crystal & symmetry & method & magnetic moment per atom [Bohr magnetons per atom] \\
\hline
Na2HfF6 & C2/c & r2SCAN meta-GGA & 0.00 \\
Th2SiP & R-3m, No. 166 & r2SCAN meta-GGA & 0.00 \\
Zr4CN3 & P4/mmm, No. 123 & r2SCAN meta-GGA & 0.00 \\
beta-brass (CuZn) & Pm-3m & r²SCAN+rVV10 & 0.00 \\
CsSnBiAs2 & P3m1 & r²SCAN+rVV10 & 0.00 \\
intermetallic IrBe3 & C2/m, No. 12 & r2SCAN meta-GGA & 0.00 \\
intermetallic LaRhIn5 & P4/mmm, No. 123 & r2SCAN meta-GGA & 0.00 \\
Cd2ScSbO6 & R-3, No. 148 & HSE06 hybrid DFT & 0.00 \\